compound & system & functional & result \\
\hline
gas-phase TS for protolytic formation of Sn(CH3CH2O)Cl3 from SnCl4 and CH3CH2OH with release of HCl & singlet-state reaction & ωB97X-D3(BJ) & r_Sn–Cl (breaking bond) 2.86 Å; Mayer bond index of the breaking Sn···Cl bond 0.39; r_H–O (breaking bond) 1.35 Å; Mayer bond index of the breaking H···O bond 0.26; forming Sn–O bond length 2.00 Å; MBO(Sn···O) for the bond being formed 0.72 \\
gas-phase TS for protolytic formation of SnF4 from SnClF3 and HF with release of HCl & singlet-state reaction & ωB97X-D3(BJ) & r_Sn–Cl (breaking bond) 2.54 Å; Mayer bond index of the breaking Sn···Cl bond 0.61; r_H–F (breaking bond) 1.25 Å; Mayer bond index of the breaking H···F bond 0.34; forming Sn–F bond length 2.04 Å; MBO(Sn···F) for the bond being formed 0.53 \\